First-principles data

4H-SiC [P63mc], Mo on Si's site, 4H polytype, charge +1, spin 1/2, on the quasi-cubic site of Si, about Cs symmetry, nucleus: Si with 4 C at 1.87 to 1.90 Å, 3.08 Å from the atom with the most spin, mean of 2 alike | PBEsol on HSE06 geometries (remark: a mean over unlike nuclei or directions; the isotropic part lacks core polarization) | ²⁹Si isotropic hyperfine coupling constant: -48.2 MHz | ²⁹Si dipolar hyperfine coupling T (A∥ = a_iso + 2T): -2.64 MHz